{"formula": "Au2Cu3Al2", "case": "(001) thin film, approximately 13 Å thick, indexed in the unit cell of the ordered structure", "xc": "HISS", "calculated electronic band gap [eV]": 0.0}
{"formula": "Rb2CoO3", "sg": "Cmce", "xc": "hybrid DFT (HSE06)", "remark": "not the ground state; doubtful", "calculated electronic band gap [eV]": 1.9}
{"formula": "PdGeSe4", "sg": "P2/m", "case": "2D form, 2 monolayers", "xc": "HSE12s", "E_vac − E_VBM [eV]": 6.1}
{"formula": "IrPt3", "sg": "P4/nmm", "case": "(1 0 0) facet, film thickness 6.9 Å", "xc": "DFT (r2SCAN)", "remark": "doubtful: it includes the strain energy of another functional's geometry", "surface formation energy [J/m^2]": 2.3}
{"formula": "BaZnP", "sg": "C2/m", "case": "(010) surface, 12.5 Å film", "xc": "hybrid DFT (HSE06)", "calculated direct gap Eg,dir [eV]": 0.485}
{"formula": "skutterudite ThPt4Ge12", "case": "substitutional Zn on the Pt site, 1 of 8 replaced", "xc": "MACE-MPA-0 (machine-learned potential)", "ΔE_sub [eV]": 2.1}
{"formula": "Co2Pd2Ni3", "sg": "Imm2", "case": "(100) surface, 5.1 Å film", "xc": "DFT (r2SCAN)", "magnetization M [μB per atom]": 1.1}
{"formula": "Zr3O", "case": "(11-20) thin film, around 11 angstroms thick, outermost zirconium swapped out for tin", "xc": "HISS", "calculated electronic band gap [eV]": 0.0}